Simulation summary

reaction AlH2(EtCp)* → AlH2* + (EtCp)* on Al/Ru-terminated RuAl(110); harmonic transition-state theory on rev-vdW-DF2 (remark: this method missed its lab check on barriers; close to its periodic image, so may depend on the cell's size; the barrier may be too low, as DFT didn't follow the whole path); log₁₀(k_−1/s⁻¹), reverse step, per site with θ = 1 for each reacting adsorbate, T = 300 °C 2.8; log10 of the fraction of gas-phase collisions with the surface that lead to reaction at 300 °C 0.0
Si₃H₈* dissociation to SiH₃SiH₂SiH₂* and H* on NiSi(010) with mixed Ni/Si termination (indexed with b < a < c); harmonic transition-state theory on RPBE//rev-vdW-DF2 (remark: an adsorbate has partly split; the barrier may be too low, as DFT didn't follow the whole path); log₁₀(k_−1/s⁻¹), reverse step, per site with θ = 1 for each reacting adsorbate, T = 300 °C 5.3
reaction AlH(CH₃)₂Cl(a) + Cu(a) → Al(CH₃)₂Cl(a) + CuH(a) on Al/Cu-terminated (101) θ-CuAl₂; harmonic transition-state theory on r2SCAN+rVV10//rev-vdW-DF2 (remark: the same calculation in rev-vdW-DF2 missed its lab check on barriers; the saddle has no imaginary mode on a rigid slab); log₁₀(k_−1/s⁻¹), reverse step, per site with θ = 1 for each reacting adsorbate, T = 300 °C 8.1